## ErCu4Ge2 (P42/mnm)
r2SCAN results
mean atomic volume: 14.9 A^3/atom

## Hf2PSe2 (R-3m)
r2SCAN+rVV10 results
mass per unit volume: 8.28 g/cm3
formation energy ΔE$_{cp}$ relative to the most competing phases: 14 meV atom⁻¹
cohesive energy (E$_{coh}$): 5.96 eV/atom
DOS at E$_{F}$: 0.25 per eV per atom

## Rh2Cu3 (R-3m)
r2SCAN+rVV10 results
calculated electronic band gap: 0.00 eV

## ThCu$_{2}$P$_{2}$ (P$\bar{3}$m1)
HSE06 results
net spin moment: 0.00 μB/atom

## ScAgSn2 (P4/mmm), compare: mixture
LDA results
V$_{LDA}$: 20.17 A^3/atom
LDA formation energy: -0.421 eV/atom

## CdAlSbTe (Pmn2$_{1}$), gap: own, wavelength: 589, thickness: 500
r2SCAN with independent particles and HSEsol's gap, at long wavelengths results
independent-particle refractive index in the long-wavelength limit: 2.944
long-wavelength birefringence in the independent-particle approximation: 0.044

## CaAs$_{2}$O$_{6}$ (P$\bar{3}$1m)
HSE06 results
calculated electronic band gap: 5.85 eV

## ThSbTe (P4/nmm)
r2SCAN results
enthalpy of formation: -1.22 eV/atom

## H-LaBO$_{3}$
r2SCAN results
mass per unit volume: 5.11 g/cm3
formation energy ΔE$_{cp}$ relative to the most competing phases: 16 meV atom⁻¹
cohesive energy (E$_{coh}$): 7.06 eV/atom
lab value: density 5.06 g/cm³ (high-temperature monoclinic, directly measured density)

## Bi2Te3-type In$_{2}$Te$_{3}$
r2SCAN+rVV10 results
spin polarization of the current (negative for minority spin): 0.00 %
RMS Fermi velocity v$_{F}$,rms: 5.60 10⁵ m/s
ω$_{p}$,min over all directions: 2.07 eV
resistivity–mean free path product: 52.2 10⁻¹⁶ Ω m²
ρλ along the best axis: 32.8 10⁻¹⁶ Ω m²
resistivity–mean free path product along the least favorable axis: 74.4 10⁻¹⁶ Ω m²

## ThCu$_{4}$Au (F$\bar{4}$3m)
r2SCAN results
mean atomic volume: 15.6 A^3/atom

## AgGaGeS4 (P1)
r2SCAN results
enthalpy of formation: -0.52 eV/atom

## ordered CdTe$_{0.5}$Se$_{0.5}$ (R3m)
HSE06+D3 results
calculated E$_{g}$^dir: 1.11 eV
bandgap calculated with spin–orbit coupling (SOC): 0.83 eV
mass per unit volume: 5.87 g/cm3
formation energy ΔE$_{cp}$ relative to the most competing phases: 20 meV atom⁻¹

## Ti$_{4}$GaN$_{2}$ (Cmcm)
r2SCAN results
phonon-limited resistivity at 300 K along the most conductive direction (r2SCAN, with any spin-orbit correction): 19.14 μΩ-cm

## Hg3BeSe4 (I-42m), (001) surface
r2SCAN+rVV10 results
surface energy: 0.34 J/m^2

## antiperovskite Lu$_{3}$AlC (Pm$\bar{3}$m)
fully quasi-harmonic phonons in HSE06 (with r2SCAN's k-mesh correction) results
average linear thermal expansion coefficient at 300 K (HSE06, full QHA): 7.9 ×10⁻⁶ K⁻¹

## Y$_{2}$Re$_{3}$Ru (P6$_{3}$/mmc)
PBEsol results
Allen–Dynes logarithmic average frequency: 14.4 meV
London penetration depth λ$_{L}$ in the clean limit: 64 nm
ξ$_{0}$ (clean limit): 30 nm
relative spread of the superconducting gap Δ$_{k}$ across the Fermi surface: 40 %
λ⟨ω²⟩: 228 meV²

## LaAgTiO$_{4}$ (P4/nmm)
r2SCAN+U results
enthalpy of formation: -2.83 eV/atom

## Li$_{5}$Fe$_{3}$As$_{2}$O$_{10}$ (P1)
derived from displacements and Berry phases for the dielectric response (r2SCAN+U) results
ω$_{min}$ of the polar optical modes: 102 1/cm

## Ca$_{4}$InO$_{5}$ (I4/m)
r2SCAN+rVV10 results
transparency bandwidth above the lowest plasmon energy: 2.02 eV
bandwidth of hyperbolic dispersion: 1.48 eV
CIE 1976 a,b chroma: 7
lightness in CIE L*a*b* colour space: 39
redness (a*): 3
b* color value (+ yellow, − blue): -6

## YBi3Te6 (R3m), (0001) surface
r2SCAN+rVV10 results
surface energy: 0.17 J/m^2

## SnTe5 (P2/m), (11-1) surface
r2SCAN results
surface energy: 0.17 J/m^2

## CaLu$_{2}$O$_{4}$ (Pnma)
r2SCAN results
electronic dielectric constant: 3.99
lowest zone-centre optical mode frequency: 40 1/cm
ω$_{max}$(Γ) with LO–TO splitting: 660 1/cm

## Ti$_{8}$C$_{4}$N$_{3}$ (C2/m)
r2SCAN, for the best-conducting or the mean polarisation results
remark: above a zero of ε1 at 1.82 eV that is too damped to count
lowest plasmon resonance energy (max-conductivity or avg. polarization): 12.30 eV